Simulation summary

1. Ba₂Sr₂Zn(101) surface [I4/mmm], 12.1 Å film: DFT-PBEsol work function 2.4 eV
2. CuAu-ordered CuInS2 [P-4m2], Au substituting for In, 1 in 8: optB88-vdW (remark: doubtful: it includes the strain energy of another functional's geometry) substitution energy 2.0 eV
3. CdCu₂S₄Si [Pmn2₁]: SevenNet-l3i5+D3(BJ) (machine-learned potential) energy of formation -0.6 eV/atom
4. Bi2S2Se [R-3m], sheet, 1 layer: N12-SX computed smallest direct gap 2.250 eV
5. CrHfP(001) surface [Pnma], 7.5 Å film: DFT-r2SCAN (remark: doubtful: it includes the strain energy of another functional's geometry) surface energy 2.2 J/m2
6. Ca₄MgNbO₆ [C2/m]: DFT-r2SCAN mean distance from Mg to its 6 nearest neighbours 2.230 Å, mean distance from Ca to its 6 nearest neighbours 2.383 Å
7. WRu3 [I4/mmm], (100) surface, 9.5 Å film: optB86b-vdW density of states within about 0.2 eV of the Fermi level 1.021 states/eV per atom
8. GaRu₃Ti₂ [P3̄m1]: DFT-r2SCAN lattice constant a 4.304 Å, lattice constant c 10.52 Å, density 9.226 g/cm³, mean distance to the nearest neighbour 2.591 Å, shortest distance between two atoms 2.547 Å
9. Ba₂NiO₆Sb [Fm3̄m]: DFT-PBEsol volume 13 Å³/atom
10. Bi₂GeSiTe₆ [P31m]: MACE-MPA-0+D3(BJ) (machine-learned potential) energy of formation -0.2 eV/atom
11. Mo₃S₆Se₂Ta [P6̄m2]: PBEsol+DMFT largest lasting moment of a d shell in the paramagnet 0.047 μB, largest instantaneous moment of a d shell 1.740 μB
12. AlGeTa₄ [I422], neutral Ta vacancy, 24-atom cell: optB88-vdW density of states within about 0.4 eV of the Fermi level 0.590 states/eV per atom
13. Y2VPO8 [I-4m2], F substituting for O (next to 1 P), 1 in 24: DFT-r2SCAN lattice constant a 7.039 Å, lattice constant c 6.200 Å, mean distance from the doped site to its nearest neighbour 1.623 Å, change in volume per atom 1.022 %
14. AlGaScZn [Pmmm], neutral Al-on-Ga antisite defect, 32-atom cell: DFT-HSE06 density of states within about 0.4 eV of the Fermi level 0.251 states/eV per atom
15. PdRuTi₄ [P4/mmm]: MACE-MPA-0 (machine-learned potential) lowest optical phonon at the zone centre (negative if imaginary) 91.68 cm⁻¹
16. LaAuPb [Cmc21], Y substituting for La, 1 in 8: DFT-PBEsol computed gap between filled and empty levels 0.000 eV
17. ScMnGe [P-62m], (10-10) surface, 16.9 Å film: DFT-r2SCAN (remark: doubtful) surface energy 1.7 J/m2
18. Nb₂W(001) surface [I4/mmm], 4.9 Å film: DFT-PBEsol surface energy 2.7 J/m2
19. AsGa₃P₂ [P6₃mc], substitutional Hg on the Ga site (next to 1 As and 3 P), 1 in 24: TASK (remark: doubtful: the moment doesn't fit the electron count, so bands are partly filled on this k-mesh) net spin moment of the cell 0.556 μB, largest spin moment on one atom 0.065 μB
20. 2H-CuO₂Sc [P6₃/mmc], substitutional Ce on the Sc site, 1 in 8: HLE16 net spin moment of the cell 1.003 μB, largest spin moment on one atom 1.101 μB
21. SrTl₃, thin (111)-oriented layer, about 8 Å thick, with Ca for the outermost Sr: PBEsol+SOC computed band gap 0.0 eV
22. Ba₄ClSbTe₂(100) surface [I4/mmm], 10.3 Å film: DFT-r2SCAN electron affinity 2.3 eV
23. Cu₂Rb₂STe [Amm2], substitutional Sb on the S site, 1 in 6: DD-r2SCANH (remark: doubtful) computed widest gap near the Fermi level 2.027 eV
24. PSSc₄Se₂ [P2/m], substitutional I on the S site, 1 in 4: MACE-MPA-0 (machine-learned potential) substitution energy 3.0 eV